First-principles data

compound; space group; case; method; remark; formation energy E_f [eV]
La7RuPdTe2; Cm; neutral La vacancy (site 1 of 7), 33-atom cell, from the pure elements; PET-OMAD-S (machine-learned potential); -; 1.30
rhombohedral GaIn₂LuO₆; #146; point defect Luᵢ⁰, 40-atom cell, from the pure elements; GGA-PBE; doubtful; 1.13
KO₃Cl phase II; -; point defect V_O⁰, 45-atom cell, from the pure elements; r2SCAN meta-GGA; -; 1.12
Mg2GaAl3O8; R-3m; neutral O vacancy (next to 3 Al and 1 Mg), 28-atom cell, from the pure elements; GGA-PBEsol; -; 6.72
wurtzite GaN; #186; point defect Gaᵢ⁰, under +0.75% of biaxial strain in the (0001) plane, 36-atom cell, N-rich; GGA-PBE; -; 9.28
Nb3Ga2; P4/mbm; neutral Nb vacancy (6-fold site), 30-atom cell, Ga-rich; rSCAN; doubtful: it includes the strain energy of another functional's geometry; 2.63
gray Se; -; point defect V_Se⁰, 27-atom cell, from the pure elements; PBE+D3(BJ); doubtful: it relaxed to a cell whose proportions differ from the given one's by over 8%; 1.41
trigonal Mo₄Se₇Te; #156; point defect V_Mo⁰ (site 1 of 4), 48-atom cell, from the pure elements; MACE-MPA-0+D3(BJ) (machine-learned potential); -; 2.71
MoSeTe; P63mc; neutral Se vacancy, 24-atom cell, from the pure elements; r²SCAN+rVV10; doubtful: it includes the strain energy of another functional's geometry; 3.45
monoclinic Ge₅Si; #8; point defect V_Ge⁰ (next to 2 Ge and 2 Si), 30-atom cell, Si-rich; GGA-PBE; -; 2.96
Mg2SnSiO6; R3; neutral O interstitial, 40-atom cell, from the pure elements; rSCAN; doubtful: it includes the strain energy of another functional's geometry; 2.33
monoclinic NbTaTiC₃; #10; point defect Nb_Ta⁰, 24-atom cell, from the pure elements; optB88-vdW; doubtful: it includes the strain energy of another functional's geometry; 0.23
willemite-II Si₃N₄; -; point defect V_Si⁰, 28-atom cell, N-rich; MACE-MPA-0+D3(BJ) (machine-learned potential); -; 8.60
BN; P-6m2; neutral N vacancy (site 1 of 2), 36-atom cell, N-rich; rev-vdW-DF2; -; 7.99
Ta2NbC3; P-3m1; neutral Nb vacancy, 24-atom cell, from the pure elements; PET-OMat-S (machine-learned potential); -; 3.73
hexagonal WNbSe₄; #187; point defect Hᵢ⁰, 24-atom cell, from the pure elements; MACE-MPA-0 (machine-learned potential); doubtful: it includes the strain energy of another functional's geometry; -0.40
AlGaP2; P4/mmm; neutral Al-on-P antisite (next to 4 Al and 2 Ga), 32-atom cell, from the pure elements; PET-OMAD-S (machine-learned potential); -; 1.47
graphite (C); #194; point defect Hᵢ⁰, 36-atom cell, from the pure elements; GGA-PBE; doubtful: it includes the strain energy of another functional's geometry; 1.53
monoclinic GeSn₃Si₂N₈; #5; point defect V_Sn⁰ (site 2 of 2), 28-atom cell, from the pure elements; DFT-LDA; doubtful: it includes the strain energy of another functional's geometry; 8.42
tetragonal Bi₂O₂Se; #139; point defect V_Se⁰, 25-atom cell, from the pure elements; revTPSS; doubtful: it includes the strain energy of another functional's geometry; 2.94
TaPbS2; P63/mmc; neutral S vacancy, 32-atom cell, from the pure elements; GGA-PBEsol; doubtful; 3.27
WC-type NbN; P-6m2; neutral N vacancy, 36-atom cell, Nb-rich; MACE-MPA-0 (machine-learned potential); -; 1.16
WMoS2Te2; P-6m2; neutral W vacancy, 24-atom cell, from the pure elements; GGA-PBE; doubtful: it includes the strain energy of another functional's geometry; 5.28
Sn2Si3C5; R3m; neutral C vacancy (site 4 of 5), 30-atom cell, from the pure elements; PET-OMat-S (machine-learned potential); -; 3.24
trigonal Ga₂AlIn₃P₃As₃; #157; point defect In_P⁰, 36-atom cell, from the pure elements; r2SCAN meta-GGA; doubtful: it includes the strain energy of another functional's geometry; 2.38
orthorhombic Ti₂ZrHfO₈; #35; point defect V_O⁰ (site 4 of 4), 24-atom cell, from the pure elements; MACE-MPA-0 (machine-learned potential); -; 4.90
monoclinic TiNi; #11; point defect V_Ti⁰, under -1.5% of biaxial strain in the (010) plane, 24-atom cell, Ti-rich; PET-OMat-S (machine-learned potential); -; 2.73
trigonal TiGeCSi; #156; point defect Geᵢ⁰, 36-atom cell, from the pure elements; GGA-PBEsol; -; 1.08
trigonal AlGaB₂N₄; #156; point defect V_N⁰ (next to 4 B), 32-atom cell, from the pure elements; GGA-PBEsol; doubtful: it includes the strain energy of another functional's geometry; 5.62
monoclinic Al₃GaSc₄N₈; #6; point defect V_N⁰ (next to 2 Ga and 4 Sc), 32-atom cell, from the pure elements; PET-OMat-S (machine-learned potential); -; 3.07
TiVO4; P1; neutral V vacancy, 36-atom cell, from the pure elements; r2SCAN meta-GGA; doubtful: it includes the strain energy of another functional's geometry; 6.07
monoclinic Ta₄HfC₅; #12; point defect Hf_Ta⁰ (site 1 of 2), 30-atom cell, from the pure elements; r²SCAN+D3(BJ); doubtful: it includes the strain energy of another functional's geometry; -0.85